Computed values

We ran r2SCAN+U on Li3Ni2OsO6 in C2/m, #12 and found that its electron density-of-states effective mass is 7.0 m₀, its Nc at room temperature is 4.6e+20 cm^-3, its energy offset of the next same-spin conduction band is 0.37 eV, its hole effective mass is 7.0 m₀, its hole density-of-states effective mass is 14 m₀ and its Nv at room temperature is 1.3e+21 cm^-3.